First-principles data

According to PBEsol on r2SCAN geometries, diffusion of interstitial Ir in Ta (tantalum) (P42/mnm) (remark: the same calculation in r2SCAN missed its lab check) has an energy of the highest saddle above the substitutional guest of 4.52 eV.
At the optB86b-vdW on r2SCAN geometries level, diffusion of interstitial Mn in W (tungsten) (Pm-3n) (remark: the same calculation in r2SCAN missed its lab check) shows an energy of the highest saddle above the substitutional guest of 5.26 eV.